Simulation summary

| crystal | space group | case | method | remark | result |
|---|---|---|---|---|---|
| (La_Hf, V_O) defect pair at the 180° domain wall parallel to (100) in the polar orthorhombic Pca2₁ phase of Hf₀.₅Zr₀.₅O₂ | - | with the tetragonal pattern reversed and the polar layers in register, cations ordered in planes that alternate along c, charge +1, defect at (0, 0, 0) and (-0.25, -0.25, 0.25) of the non-polar parent's cell, 3-fold O site, one defect per 51 Å² of wall, wall moving with oxygen crossing the cation plane | r2SCAN+rVV10 | not checked against measurements | domain-wall propagation barrier in the absence of the defect, at equal wall area 0.112 eV |
| GaAs | - | Va_Ga, total magnetic moment 1 μB for q = -2 and 0 μB for q = -3 | DD-r2SCAN + one-dimensional multiphonon theory with HSE06 coupling | such values missed their lab check badly, and real capture can be far faster | electron trapping cross-section at 300 K, direct multiphonon mechanism, trap charge -2 before capture 3e-19 cm² |
| a bilayer of H-MoSTe (S-Mo-Te from the bottom) on MoSe2 midway between AbA BaB and AbA CbC stacking | - | sites lettered from the bottom, anions in capitals, strained to a common lattice | HSE06-D3(BJ) on r2SCAN+rVV10 geometries | not checked against measurements; sensitive to the layer spacing, which this method didn't relax | relative energy with respect to AbA BaB stacking 26.45 meV per unit cell |
| rhombohedral ZnInGaO₄ | R3m | Cr_Ga, ordered approximant, q = +1 defect with 2 unpaired e⁻ | GGA-PBEsol | - | Cr self-force constant along the softest principal axis 14.8 eV/Å²; intermediate principal on-site spring constant k_mid of chromium 37.1 eV/Å²; on-site force constant of Cr along the stiffest direction 37.1 eV/Å² |
| gaseous In(nBu) | - | name: butylindium | ωB97M-V//ωB97X-D3(BJ) | not checked against measurements | EA (adiabatic) 0.18 eV |
| rupture of the Si–N linkage of the Si(NH₂)₂-NH moiety in a ring-shaped silicon nitride model cluster, Si(NH₂)₂NH(SiH₂NH)₂, by HF in water | - | associative attack at 1 molar etchant, with 3 more water molecules included explicitly | r2SCAN-D4/SMD//B3LYP-D4 | this method missed its lab check; in ωB97M-V/SMD it lies below a neighboring minimum, so is no barrier from that side | G_rel of the 2nd TS (H transfer, 25 °C, reference: reactants at infinite separation) -4.4 kJ mol⁻¹; fourth transition-state free energy with respect to infinitely separated reactants (silicon–nitrogen bond cleavage, 25 °C) -10.3 kJ mol⁻¹ |
| a free-standing (110) film of 5 cation layers cut from zinc blende (F-43m) GaN | - | indexed on a 4.5 × 4.5 × 4.5 Å cell, bare | r2SCAN+rVV10 | not checked against measurements | mean nearest-neighbor cation–anion distance in cation layer 1 from the surface (two-face average) 1.869 Å; mean nearest-neighbor cation–anion distance in cation layer 2 from the surface (two-face average) 1.949 Å; mean nearest-neighbor cation–anion distance in cation layer 3 from the surface (two-face average) 1.961 Å |
| amorphous SiO2 with 4.1 OH per nm² | - | reaction O-H* + MoCp2H2 → O-MoH(C5H5)2* + H2 (MoCp2H2 = bis(cyclopentadienyl)dihydridomolybdenum) at a full inhibitor layer of (dimethylamino)trimethylsilane (bound by SiMe3(NMe2) + H* → SiC3H9* + C2H7N; 2.8 per nm²), 1.45 nm² cell | r2SCAN+rVV10 | not checked against measurements; from a constrained structure, not a true saddle; one patch of a glass that a learned potential made; the slab has a lower form | apparent activation energy relative to the separated reactants 3.04 eV; activation barrier relative to the adsorbed state 3.63 eV; transition-state energy difference between the inhibited and uninhibited surfaces (inhibited − uninhibited, each at its best site) 2.83 eV |
| w-CoO(0001) with a bridging OH density of 5.7 × 10¹⁴ cm⁻² (Co native oxide model) | - | reaction HfCl4 → HfCl3* + Cl* at a full inhibitor layer of acetic acid (bound by AcOH + OH* → C2H3O2* + H2O; 5.7 per nm²), less one molecule per cell,, lateral cell area 1.40 nm², under 10 Pa of gas | transition-state theory on HSE06-D3(BJ)//r2SCAN+rVV10 | not checked against measurements; from a constrained structure, not a true saddle; with estimated vibrations | log10[k(250 °C)/s⁻¹] for the adsorbed precursor state reacting 9.9 |
| Sn substituting for Al at the (211) twin boundary in θ-CuAl2 | - | most stable site, one solute atom per 0.74 nm² | r²SCAN | - | d_min(Sn-Cu) at the Sn solute 2.60 Å; d_min(Sn-Al) at the Sn solute 2.81 Å; Sn solute charge from Bader analysis -0.43 e; Sn solute Voronoi volume 18.0 Å3 |
| Ru(0001) (clean surface) | - | Cl atom (bonded to 3 Ru of the surface; one of 2 alike) of the adsorbed product of the step MoCl4* → MoCl3* + Cl* (earlier: MoCl5 dissociates at its bond to Cl), coverage 0.99 × 10¹⁴ cm⁻² | r2SCAN on r2SCAN+rVV10 geometries | the product may have lower forms | net Bader charge of the chlorine atom in the ground state -0.47 e; Bader charge on Cl in the core-hole state, including the charge of the hole -0.02 e; number of electrons gained by the adsorbate on core-hole formation from Bader analysis, which overestimates the charge transfer 0.65; CLS_max − CLS_min for Cl 2p3/2 over like atoms (initial state) 0.29 eV |
| gaseous SOCl2 | - | name: thionyl chloride | ωB97X-D3(BJ) | - | zero-point vibrational energy 0.199 eV |
| reaction Ir(acac)2* → Ir(CH3C(O)CHC(CH2)O)(acac)* + H* on Al/Ir-terminated IrAl(110) | - | acac: acetylacetonate | harmonic transition-state theory on rev-vdW-DF2 | this method missed its lab check on barriers | base-10 logarithm of the forward reaction rate constant in s⁻¹ at 200 °C 9.6; base-10 logarithm of the forward reaction rate constant in s⁻¹ at 300 °C 10.1; base-10 logarithm of the forward reaction rate constant in s⁻¹ at 400 °C 10.5; log10 of the backward rate constant in site⁻¹ s⁻¹ at 300 °C and unit coverages 3.0 |
| amorphous indium gallium zinc oxide with an atomic ratio of In:Ga:Zn = 3:1:1 | - | Ga atom (bonded to 4 O; 3.59 Å from the defect) at an O vacancy (charge 0; the missing O was bonded to 2 In and 2 Zn; nearest metals In at 1.7 Å, Zn at 2.1 Å, In at 2.2 Å, Zn at 2.6 Å and Ga at 3.2 Å) | r²SCAN | such values missed their lab check; a learned potential made the glass | ⁷¹Ga quadrupole coupling constant (C_Q) 12.2 MHz; quadrupolar asymmetry parameter ηQ 0.33 |
| monoclinic OsGe₂ | C2/m | r2SCAN-optimized geometry with lattice parameters b < c < a | r2SCAN + Boltzmann transport with a constant relaxation time | this method missed its lab check on Hall coefficients for a constant mean free path; its Fermi surface is small, so slight doping could change this greatly; it has a gap, or nearly one, in some functional, so may be no metal; a component's sign depends on the scattering that is assumed; so anisotropic that a polycrystal's value can lie far from the mean | directional mean of the ordinary Hall coefficient for ωcτ ≪ 1 at 295 K (RH < 0 for electrons) -5.96 ×10⁻¹⁰ m³/C |
| gas-phase reaction Pt(acnac)2 → Pt(acnac) + acnac | - | acnac: 4-methylamino-3-penten-2-onato | a collision-limit estimate on ωB97M(2)//PBE0-D3(BJ) | not checked against measurements | upper-bound log10 k(p→∞) at 200 °C, with k in s⁻¹ -32.3; upper-bound log10 k(p→∞) at 300 °C, with k in s⁻¹ -22.8; upper-bound log10 k(p→∞) at 400 °C, with k in s⁻¹ -16.1 |
| Si(100)-2×1:H, with a single H on every dimer atom | - | reaction Si-H* + Mo(NMe2)4 → Si-NMe2* + MoH(NMe2)3 (Mo(NMe2)4 = tetrakis(dimethylamido)molybdenum), 1.18 nm² supercell | r2SCAN+rVV10 | this method missed its lab check on barriers; from a constrained structure, not a true saddle | apparent activation energy relative to the separated reactants 0.27 eV |
| amorphous InGaO_x (In/Ga = 1/1) | - | O atom (bonded to 2 In and 1 Ga; 3.78 Å from the defect) at an O vacancy holding two H (charge 0; as two H on metals; the missing O was bonded to 2 In and 1 Ga; nearest metals Ga at 1.9 Å, In at 2.1 Å, In at 2.2 Å, Ga at 3.6 Å and In at 3.7 Å) | r²SCAN | not checked against measurements; a learned potential made the glass; with the core hole its sign may differ | initial-state O 1s core-level shift (CLS) from the mean O binding energy in the defect-free film -0.16 eV; initial-state O 1s core-level binding energy shift relative to the same atom in the defect-free structure 0.13 eV |
| amorphous-phase AlF₃ | - | reaction Al* + 3 F* + H(Me2amd)(g) → Al vacancy + AlF2(Me2amd)(g) + HF(g) (Me2amd = N,N'-dimethylacetamidinate) at a top Al atom (originally bonded to 5 F), 1.39 nm² surface cell | HSE06-D3(BJ)//r2SCAN+rVV10 | r2SCAN+rVV10 missed its lab check on which materials etch; one site of one small amorphous model | energy change of the overall reaction per etched atom 3.45 eV |
| gas-phase dissociative ionization e⁻ + TiCl2(NEtMe) → TiCl(NEtMe)⁺ + Cl + 2 e⁻ | - | - | r2SCAN-D4//ωB97X-D3(BJ) | not checked against measurements | Eth (thermochemical, 0 K) 11.20 eV |
| perovskite-phase SrTiO₃ with Ca occupying 4 of the Sr sites in 8 formula units | - | one quasi-random cell, (001) film at -2% biaxial strain, space group P42mc | r2SCAN+rVV10 | not checked against measurements; the perovskite cell's tilts and polarity may come from its cation order; for one orientation of the dopants | energy cost of straining the stress-free cell 45.1 meV per formula unit |
| SiF₃⁺ + NH₂ + 2e⁻ channel in electron ionization of gas-phase SiF₃(NH₂) | - | - | PBE0-D3(BJ)//ωB97X-D3(BJ) | not checked against measurements | Eth (thermochemical, 0 K) 14.14 eV |
| Pca2₁ HfO₂ with 12.5% Gd on cation sites, compensated by vacancies on 3.12% of O sites | - | stress-free, single Hf₂₈Gd₄O₆₂ special quasirandom structure, collective polarization reversal through the Pbcm intermediate with oxygen crossing the cation planes | r²SCAN | the same calculation in r2SCAN+rVV10 missed its lab check; real films switch at far lower fields | intrinsic coercive field for forward switching, from the steepest slope of the energy path 22.7 MV/cm; Ec (intrinsic, max. path slope, backward) 31.0 MV/cm |
| ZnO | - | As_O, charge 0, spin 1/2, about Cs symmetry, nucleus: O with 4 Zn at 1.96 to 1.98 Å, 3.32 Å from the atom with the most spin, mean of 2 alike | DD-PBE0 on HSE06 geometries | - | ¹⁷O hyperfine coupling (Axx + Ayy + Azz)/3 -12.8 MHz; anisotropic part b of the ¹⁷O hyperfine interaction (A∥ = a_iso + 2b) -4.77 MHz; ¹⁷O quadrupolar coupling constant CQ -0.96 MHz; spin-up minus spin-down electron count in the atom's Voronoi cell 0.029 electrons |